A vanadium dopant on a Nb site in Nb2N (P-31m) (Δμi ≤ 0 and vacancy E_f ≥ 0 as the only bounds on the rich limits, no limits from other compounds) was studied in DFT (r2SCAN) (remark: not checked against measurements), where its heat of solution of bulk vanadium at the Nb-rich limit equals 0.33 eV and its heat of solution of bulk vanadium at the N-rich limit equals -1.25 eV.

Co35Al65 as a non-crystalline solid (rapidly quenched liquid, ferromagnetic starting configuration, no atomic motion, two spin channels as parallel conductors) was studied in LDA + Kubo-Greenwood on PBEsol geometries (remark: the same calculation in PBEsol missed its lab check on glasses; spin mixing could raise it; a learned potential made the glass), where its electrical resistivity in the T → 0 limit equals 195 micro-ohm cm.

The etch step (*O)3Si(OH) + HF(g) → (*O)2SiF(OH) + *OH (HF breaking the Si-O back bond, with a neighbouring group of the surface as the proton's relay) on amorphous SiO2 with 1.4 × 10¹⁴ free OH groups/cm² (Si site, reactant r(Si-O) = 1.62, 1.64, 1.64, 1.66 Å, rupture of the 1.64 Å bond, A_cell = 1.45 nm²) was studied in transition-state theory on rev-vdW-DF2//r2SCAN+rVV10 (remark: r2SCAN+rVV10 missed its lab check on barriers; one patch of a glass that a learned potential made; one site of one small amorphous model; other bonds change too; the surface is metastable, as it has a lower form), where its log10 of the rate constant in s⁻¹ for passage from the adsorbed state through the TS at 25 °C equals -14.5, its log10 of the rate constant in s⁻¹ for passage from the adsorbed state through the TS at 250 °C equals -2.9 and its log10 of the rate constant in s⁻¹ for passage from the adsorbed state through the TS at 600 °C equals 3.2.

the reaction Pt(acac)2(g) + 23 H2O2(g) → Pt(s) + 10 CO2(g) + 30 H2O(g) (acac: acetylacetonate) was studied in rev-vdW-DF2 (remark: this method missed its lab check, putting depositions too far uphill), where its electronic energy change of the reaction, ΔE equals -71.55 eV, its free energy of reaction, ΔGr, at 200 °C and a partial pressure of 1 bar for each gas equals -82.53 eV, its free energy of reaction, ΔGr, at 300 °C and a partial pressure of 1 bar for each gas equals -84.69 eV and its free energy of reaction, ΔGr, at 400 °C and a partial pressure of 1 bar for each gas equals -86.79 eV.

An O atom (bonded to 2 In, 1 Ga and 1 Zn; 3.29 Å from the defect) at interstitial H (charge -1; as a hydroxyl; nearest metals In at 2.5 Å, In at 2.7 Å, In at 2.8 Å, Ga at 2.8 Å and Ga at 2.9 Å) in amorphous InGaZnO_x (In/Ga/Zn molar ratio 10/1/1) was studied in DFT (r2SCAN) (remark: such values missed their lab check; a learned potential made the glass; it may ionize in a larger cell; metals trap two of the electrons, and in HSE06 such forms are almost never as stable as charge +1), where its ¹⁷O quadrupole coupling constant (C_Q) equals -3.34 MHz and its EFG asymmetry parameter η equals 0.33.

a C vacancy near the interface of SiO2 on 4H-SiC(1-100) (1.2 Å into the 4H-SiC from interface 2, at a site bonded to 4 Si) was studied in DFT (r2SCAN) (remark: one site in one model; a metastable level in HSE06; the same calculation in HSE06 missed its lab check), where its E(+1/0) − EV in terms of the 4H-SiC valence band edge equals 1.06 eV and its E(0/-1) − EV in terms of the 4H-SiC valence band edge equals 2.31 eV.

Within r2SCAN ΔSCF on r2SCAN+rVV10 geometries, a C atom (bonded to H, 2 C and Mg; one of 5 alike) of adsorbed MgCp2 (with a ligand detached from its metal) on clean NiAl(110) slab (surface coverage 1.08 nm⁻²) (remark: its lab check passed, but had no case like this; partly dissociated, with a bond stretched by over 18%) is found to have a C 1s binding energy (referenced to the Fermi level, calibrated to one measured line) of 284.20 eV.

Within PW6B95-D3(BJ)//ωB97X-D3(BJ), the product complex of the gas-phase ligand exchange Sb(N(CH3)2)3 + BH3 → SbH(N(CH3)2)2 + BH2N(CH3)2 (singlet) (remark: not checked against measurements) is found to have a 298 K enthalpy referenced to the isolated reactants of -221.5 kJ mol⁻¹.

Within r2SCAN+rVV10, the reaction H(g) → H(surface) on clean Co(0001) surface after uptake of 1.6 H atoms/nm² (0.63 nm² supercell) (remark: this method missed its lab check) is found to have a cumulative average reaction energy up to this coverage, starting from zero of -2.97 eV.

Within harmonic transition-state theory on rev-vdW-DF2, SiH3Cl* scission to SiH3* + Cl* over Ni-terminated δ-phase Ni2Si (100) (lattice axes b < a < c) carrying 2.9 preadsorbed PF3 per nm² (supercell area of 1.05 nm²) (remark: this method missed its lab check on clean surfaces' barriers; an adsorbed state may be short-lived; it may split as it lands; the barrier may be too high, as the path starts above the reactants' lowest state; the layer rearranges into a higher form than its reference, and a lower one may exist) is found to have a log10(k1/s⁻¹), forward step, T = 200 °C of 5.9, a log10(k1/s⁻¹), forward step, T = 300 °C of 7.1 and a log10(k1/s⁻¹), forward step, T = 400 °C of 7.9.

layered hexagonal (held flat) AlN with Zn on 16.7% of the cation sites and Si on 16.7% of the cation sites (clamped to the wurtzite phase's (0001) plane at +2% biaxial strain, one quasi-random Al32Zn8Si8N48 cell) was studied in DFT (r2SCAN) (remark: not checked against measurements), where its ΔE relative to the wurtzite film equals 388.4 meV per formula unit.

A Li dopant on a Ga site complexed with a Mn dopant on a Ga site in wurtzite GaN (P6_3mc) (charge -1, Cs symmetry, local vibrational mode: the highest of 7, mostly of atoms other than the defect's Li) was studied in DFT (r2SCAN) (remark: may lie within the host's longitudinal optical band), where its harmonic wavenumber equals 765 cm^-1 and its harmonic vibrational frequency with one ¹⁴N atom 2.19 Å from the defect's Li replaced by ¹⁵N equals 756 cm^-1.

Within r2SCAN-D4//rev-vdW-DF2, gaseous ZrC10H27N3Si in the saturated vapor over solid Zr2(C6H15NSi)2(NMe2)4 (C6H15NSi has SMILES CC(C)(C)[Si](C)(C)[N-2]) (P21/c molecular crystal with 2 formula units in the primitive unit cell) (remark: the same calculation in rev-vdW-DF2 missed its lab check on differences between like compounds; melting and decomposition are ignored; this method overstates metal-organics' vapor pressures, on average over tenfold) is found to have a vapour-phase mole fraction at the temperature where the vapour pressure reaches 1 Torr of 6.5e-26.

a single F-for-O substitution in an amorphous oxide with cation composition In:Ga:Zn = 1:4:1 (threefold O site in the pristine host, with Ga at 1.91 Å, Zn at 1.92 Å and In at 2.44 Å) was studied in DFT (r2SCAN) (remark: a learned potential made the glass; not checked against measurements; one site in one model), where its Fermi level, counted upwards from the conduction band minimum, at which the ion takes two electrons and parts into a neutral O vacancy and a distant ion (charge +1) equals 0.56 eV.

Within RPBE on r2SCAN+rVV10 geometries, one V atom on free-standing monolayer 1H-WSe2 with O in place of one Se of the upper face (remark: the same calculation in r2SCAN+rVV10 missed its lab check; a lower state that displaces an atom of the sheet isn't counted) is found to have a binding energy at the most stable site, relative to the free atom (positive = bound) of 1.55 eV and a lowest-energy-site energy with respect to an adatom on the pristine monolayer of -0.39 eV.

Within HSE06 (partly with r2SCAN force constants) + T-matrix and Boltzmann transport, the Mo interstitial in cubic BAs (F-43m) (electrically neutral, 1x10^20 defects/cc) (remark: the same calculation in r2SCAN missed its lab check; from a small supercell, whose images affect the defect strongly) is found to have a κ_lat(200 K) of 123 W m⁻¹ K⁻¹, a κ_lat(400 K) of 75.8 W m⁻¹ K⁻¹ and a κ_lat(600 K) of 60.5 W m⁻¹ K⁻¹.